Task: estimate the hybrid DFT (HSE06) result for the (010) surface of Sc3Rh (Pnma) (12.6 Å film).
Answer: computed electronic band gap 0.00 eV
Measurements on bulk Sc3Rh (phase not stated) find a band gap of 0 eV (a metal, no gap).

Task: estimate the DFT-PBEsol result for a (100)-oriented slab of V2MnPd8 (roughly 13 angstroms thick, using the ordered phase's crystallographic axes, outermost palladium atoms replaced by nickel) (remark: doubtful).
Answer: computed electronic band gap 0.00 eV